{"compound": "Zr2Ni3", "space_group": "Fdd2", "method": "r²SCAN", "imaginary part of the interband dielectric function at 3 eV": 19, "imaginary part of the interband dielectric function at 5 eV": 9.0}
{"compound": "orthorhombic Pd₄La₃Ge₄", "space_group": "Immm, #71", "method": "r²SCAN", "imaginary part of the interband dielectric function at 0.5 eV": 65, "imaginary part of the interband dielectric function at 0.75 eV": 47, "imaginary part of the interband dielectric function at 1 eV": 27, "imaginary part of the interband dielectric function at 1.25 eV": 20, "imaginary part of the interband dielectric function at 1.5 eV": 14, "imaginary part of the interband dielectric function at 2 eV": 8.7}
{"compound": "rhombohedral Ag₉LaCa₂", "space_group": "R-3m, #166", "method": "r²SCAN", "imaginary part of the interband dielectric function at 3 eV": 3.3, "imaginary part of the interband dielectric function at 5 eV": 4.7}
{"compound": "tetragonal IrRhNi", "space_group": "I4mm, #107", "method": "r²SCAN", "imaginary part of the interband dielectric function at 3 eV": 15, "imaginary part of the interband dielectric function at 5 eV": 4.9}
{"compound": "tetragonal Au₂AgCu", "space_group": "I4/mmm, #139", "method": "r²SCAN", "imaginary part of the interband dielectric function at 0.5 eV": 48, "imaginary part of the interband dielectric function at 0.75 eV": 18, "imaginary part of the interband dielectric function at 1 eV": 13, "imaginary part of the interband dielectric function at 1.25 eV": 6.0, "imaginary part of the interband dielectric function at 1.5 eV": 2.7, "imaginary part of the interband dielectric function at 2 eV": 3.8}
{"compound": "tetragonal Ag₃Y₄", "space_group": "I4/mmm, #139", "method": "r²SCAN", "imaginary part of the interband dielectric function at 3 eV": 10, "imaginary part of the interband dielectric function at 5 eV": 4.6}
{"compound": "orthorhombic Pb₃InY₂", "space_group": "Cmmm, #65", "method": "r²SCAN", "imaginary part of the interband dielectric function at 0.5 eV": 90, "imaginary part of the interband dielectric function at 0.75 eV": 75, "imaginary part of the interband dielectric function at 1 eV": 47, "imaginary part of the interband dielectric function at 1.25 eV": 33, "imaginary part of the interband dielectric function at 1.5 eV": 27, "imaginary part of the interband dielectric function at 2 eV": 19}
{"compound": "rhombohedral ScY₃Ca₃Se₈", "space_group": "R-3m, #166", "method": "r2SCAN+rVV10", "imaginary part of the interband dielectric function at 0.5 eV": 6.5, "imaginary part of the interband dielectric function at 0.75 eV": 1.3, "imaginary part of the interband dielectric function at 1 eV": 0.90, "imaginary part of the interband dielectric function at 1.25 eV": 0.32, "imaginary part of the interband dielectric function at 1.5 eV": 0.29, "imaginary part of the interband dielectric function at 2 eV": 0.55}
{"compound": "Fe5Co2", "space_group": "R-3m", "method": "r²SCAN", "imaginary part of the interband dielectric function at 3 eV": 17, "imaginary part of the interband dielectric function at 5 eV": 5.3}
{"compound": "orthorhombic In₃LaSr₂", "space_group": "Cmmm, #65", "method": "r²SCAN", "imaginary part of the interband dielectric function at 3 eV": 6.8, "imaginary part of the interband dielectric function at 5 eV": 3.8}
{"compound": "orthorhombic Ga₂Zr", "space_group": "Cmmm, #65", "method": "r²SCAN", "imaginary part of the interband dielectric function at 3 eV": 21, "imaginary part of the interband dielectric function at 5 eV": 11}
{"compound": "ScCoCuAl", "space_group": "F-43m", "method": "r²SCAN", "imaginary part of the interband dielectric function at 0.5 eV": 35, "imaginary part of the interband dielectric function at 0.75 eV": 64, "imaginary part of the interband dielectric function at 1 eV": 32, "imaginary part of the interband dielectric function at 1.25 eV": 23, "imaginary part of the interband dielectric function at 1.5 eV": 17, "imaginary part of the interband dielectric function at 2 eV": 15}
{"compound": "tetragonal Rh₄Mn₃Sb", "space_group": "I4/mmm, #139", "method": "r²SCAN", "imaginary part of the interband dielectric function at 0.5 eV": 30, "imaginary part of the interband dielectric function at 0.75 eV": 40, "imaginary part of the interband dielectric function at 1 eV": 34, "imaginary part of the interband dielectric function at 1.25 eV": 28, "imaginary part of the interband dielectric function at 1.5 eV": 24, "imaginary part of the interband dielectric function at 2 eV": 20}
{"compound": "orthorhombic Rh₂LaGe", "space_group": "Cmcm, #63", "method": "r²SCAN", "imaginary part of the interband dielectric function at 0.5 eV": 46, "imaginary part of the interband dielectric function at 0.75 eV": 31, "imaginary part of the interband dielectric function at 1 eV": 28, "imaginary part of the interband dielectric function at 1.25 eV": 33, "imaginary part of the interband dielectric function at 1.5 eV": 24, "imaginary part of the interband dielectric function at 2 eV": 21}
{"compound": "tetragonal NbTiGe", "space_group": "P4/nmm, #129", "method": "r²SCAN", "imaginary part of the interband dielectric function at 0.5 eV": 69, "imaginary part of the interband dielectric function at 0.75 eV": 50, "imaginary part of the interband dielectric function at 1 eV": 39, "imaginary part of the interband dielectric function at 1.25 eV": 32, "imaginary part of the interband dielectric function at 1.5 eV": 26, "imaginary part of the interband dielectric function at 2 eV": 19}
{"compound": "tetragonal VIr₂Si", "space_group": "P4/mmm, #123", "method": "r²SCAN", "imaginary part of the interband dielectric function at 0.5 eV": 44, "imaginary part of the interband dielectric function at 0.75 eV": 15, "imaginary part of the interband dielectric function at 1 eV": 10, "imaginary part of the interband dielectric function at 1.25 eV": 12, "imaginary part of the interband dielectric function at 1.5 eV": 13, "imaginary part of the interband dielectric function at 2 eV": 21}